Simulation summary

indium gallium zinc oxide [#160], tungsten-on-zinc substitution, modeled as ordered, q = +4 defects at 1E20/cm³, no phonon scattering by electrons or holes | r2SCAN + T-matrix and Boltzmann transport (remark: this method missed its lab check on dopants that give free carriers; the real, disordered material conducts heat much less well) | average phonon-defect scattering rate at 1.5 THz due to the mass difference only 3.8 ns⁻¹